Simulation summary

HSE06 on r²SCAN geometries predicts that an O atom (bonded to 4 In at 2.11 to 2.25 Å) in amorphous InGaZnO4 of low density (5.24 g/cm³) (defect-free, quenched sample 2) (remark: such values missed their lab check; a learned potential made the glass) has a quadrupole coupling C_Q of ¹⁷O of -2.40 MHz.